Within DFT (r2SCAN), a Zn atom (bonded to 4 O; to 5 O without the defect; 3.46 Å from the defect) at an O vacancy (charge +2; the missing O was bonded to 2 In and 1 Zn; nearest metals In at 2.0 Å, In at 2.1 Å, Zn at 2.8 Å, Zn at 3.5 Å and Ga at 3.6 Å) in am-InGaZnO4 (remark: such values missed their lab check; a learned potential made the glass; includes a lasting rearrangement of the glass) is found to have a ⁶⁷Zn NQCC (C_Q) of -26.6 MHz and an asymmetry η_Q of the quadrupole coupling tensor of 0.60.